Simulation summary

Sr$_3$SbP (Pnma, No. 62) was studied in r2SCAN+rVV10, where its enthalpy of formation equals -1.3 eV atom⁻¹.

Ni$_3$Pd$_5$ (Cmmm, No. 65) was studied in r²SCAN, where its enthalpy of formation equals 0.0 eV atom⁻¹.